Computed values

1. (101) surface of α-cristobalite SiO2 with 4.9 Q³ silanols/nm², band of the rock of CH3 bonded to C (mixed with the C-C stretch of CH3 bonded to C; the 3rd highest in wavenumber of 5 such; 4 modes per cell) at the reacting site after the step O-SiMe3* + [AlMe2(OiPr)]2 → O-Al2Me3(OiPr)2* + SiMe4 (earlier: SiMe3(NMe2) binds at O-H and loses NMe2 as HNMe2), cell covering 1.6 square nanometres: PBEsol (remark: such values missed their lab check in r2SCAN+rVV10; the product may have lower forms) intensity-weighted band centre (harmonic) 898 cm^-1
2. beta-Si3N4 [P63/m], Ge on Si's site next to Si on N's site, charge +2, Cs symmetry, local vibrational mode: the highest of 3, mainly a stretch of N-Si: RPBE at r²SCAN's lattice (remark: may lie within the host's longitudinal optical band) harmonic frequency 1133 cm^-1
3. amorphous InGaZnO4 with 6.9 OH/nm², band of the bend of OH bonded to Hf and In (the higher in wavenumber of 2 such; one mode per cell) at the reacting site after the step O-HfCl3* + H2O → O-HfCl2(OH)* + HCl (earlier: HfCl4 binds at O-H and loses Cl as HCl), cell covering 1.2 square nanometres: r²SCAN+rVV10 (remark: such values missed their lab check in r2SCAN+rVV10; one small patch, and a learned potential made the glass; other bonds also changed, which the equation doesn't show; the product may have lower forms) harmonic vibrational frequency 885 cm^-1, harmonic frequency with H replaced by D 671 cm^-1
4. uncovered (0001) face of ruthenium, band of the C-H stretch of CH3 bonded to N (the 4th highest in wavenumber of 4 such; one mode per cell) at the reacting site after the step Ti(NMe2)4 → Ti(NMe2)3* + NMe2*, cell covering 1.0 square nanometres: r²SCAN+rVV10 (remark: such values missed their lab check in r2SCAN+rVV10; the product may have lower forms) harmonic vibrational frequency 2782 cm^-1, 0→1 transition wavenumber (Morse oscillator estimate) 2646 cm^-1, harmonic frequency with H replaced by D 2022 cm^-1
5. HfO2 [Pca21], Y on Hf's site next to interstitial H, charge 0, C1 symmetry, local vibrational mode: the highest of 2, mainly a stretch of O-H: PBEsol at r²SCAN's lattice harmonic frequency 3376 cm^-1
6. otherwise H-covered Si(111), band of the antisymmetric Ge-H stretch of GeH3 bonded to Si (4 modes per cell) at the reacting site after the step Ge2H6(g) → GeH3* + GeH3* (at two neighbouring top atoms (bare Si and bare Si)), 1.2 nm² cell: PBEsol (remark: the product may have lower forms) intensity-weighted band centre (harmonic) 2084 cm^-1